{"compound": "pristine p(2×2)-reconstructed Si(100) with buckled dimers", "system": "C atom (bonded to 2 O and C, and to Si of the surface) of intact adsorbed acetic acid, surface coverage 0.85 nm⁻²", "method": "r2SCAN+rVV10", "shortest C-O bond distance [Å]": 1.39, "maximum C–O bond length [Å]": 1.44, "bond distance R(C–C) [Å]": 1.50, "C(adsorbate)-Si(surface) bond distance [Å]": 2.03, "z − z(top heavy atom of the adsorbate-free surface) [Å]": 1.5}
{"compound": "clean (110) surface of molybdenum", "system": "C atom (bonded to 2 O and C, and to Mo of the surface) of intact adsorbed acetic acid, surface coverage 0.89 nm⁻²", "method": "r2SCAN+rVV10", "shortest C-O bond distance [Å]": 1.43, "maximum C–O bond length [Å]": 1.45, "bond distance R(C–C) [Å]": 1.50, "C(adsorbate)-Mo(surface) bond distance [Å]": 2.16, "z − z(top heavy atom of the adsorbate-free surface) [Å]": 2.1}
{"compound": "hydroxylated α-Al2O3(0001) surface with 15.3 bridging OH groups per nm²", "system": "C atom (in a molecule with no bond to the surface; bonded to 2 O and C) of intact adsorbed acetic acid, surface coverage 0.73 nm⁻²", "method": "r2SCAN+rVV10", "shortest C-O bond distance [Å]": 1.23, "maximum C–O bond length [Å]": 1.31, "bond distance R(C–C) [Å]": 1.50, "z − z(top heavy atom of the adsorbate-free surface) [Å]": 3.1}
{"compound": "gaseous acetic acid (AcOH)", "system": "C atom (bonded to 2 O and C), isolated gas-phase molecule", "method": "r2SCAN+rVV10", "shortest C-O bond distance [Å]": 1.20, "maximum C–O bond length [Å]": 1.36, "bond distance R(C–C) [Å]": 1.50}